DFT results

compound  space group  system  theory  remark  result  experiment
Pd4Sb4Sr3  Immm  neutral V_Sb (5-fold site), 33-atom cell  r2SCAN+SOC  -  density of states within about 0.4 eV of the Fermi level 0.467 states/eV per atom  -
1T-platinum diselenide  P-3m1  sheet, 1 layer  rev-vdW-DF2  -  ionization potential 5.86 eV  -
Ti3TaC2  R-3m  Ge substituting for C (next to 6 Ti), 1 in 8  PET-OMAD-S (machine-learned potential)  -  substitution energy 3.43 eV  -
Ag2AlLa8 (010)  C2/m  7.7 Å film  DFT-PBEsol  doubtful: the cells may differ in a second way, such as a distortion that only some of them made, so their differences needn't come from the stated change  work function 3.04 eV  -
Ge2Pt3Si2 (001)  C2/m  10.0 Å film  DFT-HSE06  -  calculated band gap 0.00 eV  -
Ba2O8Sn3 (110)  C2/m  11.4 Å film  DFT (LDA)  doubtful: it includes the strain energy of another functional's geometry  surface energy 0.96 J/m²  -
Ta4Nb2C3  P31m  neutral Ta vacancy (site 1 of 2), 27-atom cell  DFT-PBEsol  -  density of states within about 0.4 eV of the Fermi level 0.504 states/eV per atom  -
GaLa4Zn3 (11-20)  R-3m  13.1 Å film  GAM  -  density of states within about 0.2 eV of the Fermi level 1.223 states/eV per atom  -
MgLaCu2Ga2  C2/m  neutral La vacancy, 24-atom cell, from the pure elements  optPBE-vdW  doubtful: it includes the strain energy of another functional's geometry  defect formation energy 3.43 eV  -
Bi3La7N2  Cmmm  -  HISS  -  density of states within about 0.4 eV of the Fermi level 0.626 states/eV per atom  -
In6As5Sb  C2  Hg substituting for In (next to 4 As), 1 in 24  DFT-HSE06  doubtful: it includes the strain energy of another functional's geometry  substitution energy 1.54 eV  -
BaO (barium oxide)  F-43m  -  DFT-r2SCAN  -  bulk modulus 53 GPa  BaO (Fm-3m): bulk modulus 72 GPa (adiabatic)
CuNi4Pt5 (110)  P4/mmm  5.7 Å film  DFT-PBEsol  -  net moment 0.44 μB per atom  -
Pd2Ge2S4TeSe  Cm  -  r2SCAN+rVV10  -  hole mass (harmonic mean over directions) 0.971 m_e; energy of mixing from PdGeS2Se and PdGeS2Te in the C2/m structure 2.354 meV/atom  -
SbS2  C2/m  sheet, 4 layers  optB88-vdW  -  ionization potential 5.00 eV  -
AuTa  -  (101) film, about 12 Å thick ({111} on the underlying cubic axes), with Nb for the outermost Ta  HISS  -  calculated band gap 0.00 eV  -
AlNiPPd4  P4/mmm  Cu_Pd, 1 in 16  HISS  -  density of states within about 0.4 eV of the Fermi level 0.171 states/eV per atom  -
Pb4SSeTe2  Cmmm  -  DFT-PBEsol  -  bulk modulus 50 GPa  -
KAlTi2O6  C2/c  -  DFT-PBEsol  -  hole mass (harmonic mean over directions) 2.248 m_e; shear modulus (Hill average) 30.17 GPa; Young's modulus (Hill average) 79.84 GPa; Poisson's ratio (Hill average) 0.323; longitudinal speed of sound in a polycrystal 6.310 km/s  -
Pb3S2Se (001)  Immm  12.7 Å film  DFT-HSE06  -  calculated smallest direct gap 1.670 eV  -
TeY8  P-62m  Bi_Y (12-fold site), 1 in 24  DFT (LDA)  -  density of states within about 0.4 eV of the Fermi level 1.252 states/eV per atom  -
CsRhSe2 (11-20)  P-3m1  11.6 Å film  r2SCAN+D3(BJ)-ATM  -  electron affinity 2.53 eV  -
HfZr4C4N  I4/mmm  -  r2SCAN+D3(BJ)+SOC  -  calculated band gap 0.00 eV  -
CaCuPtO4  Imma  F substituting for O (4-fold site), 1 in 16  DFT-HSE06  -  calculated widest gap near the Fermi level 1.051 eV; calculated gap between filled and empty levels 0.419 eV; net spin moment of the cell 3 μB; largest spin moment on one atom 0.702 μB  -
AgPt4Zn5  P4/mmm  neutral V_Ag, 40-atom cell, from the pure elements  r2SCAN+SOC  doubtful: it includes the strain energy of another functional's geometry  defect formation energy 0.54 eV  -
IrPdW6  Pm-3  -  vdW-DF-C09  -  volume 15.5 Å³ per atom  -
Bi4SiTe7  P-3m1  -  DFT (LDA)  -  energy of formation -0.14 eV per atom  -
Nb3W2Mo2  Fmmm  -  DFT-HSE06  -  density of states within about 0.4 eV of the Fermi level 0.517 states/eV per atom  -
MgBeCd2Te4  Cm  -  DFT-HSE06  -  shortest distance between two atoms 2.440 Å  -
CoSiV (001)  Pnma  13.5 Å film  BLYP  doubtful: it includes the strain energy of another functional's geometry  surface energy 2.38 J/m²  -
rhombohedral bismuth telluride  -  Si_Te (6-fold site), 1 in 21  HSE06+D3(BJ)  -  substitution energy 2.82 eV  -
Al7Ti  Fm-3m  neutral V_Al (next to 12 Al), 32-atom cell, Al-rich  DFT-HSE06  doubtful: it includes the strain energy of another functional's geometry  defect formation energy -0.13 eV  -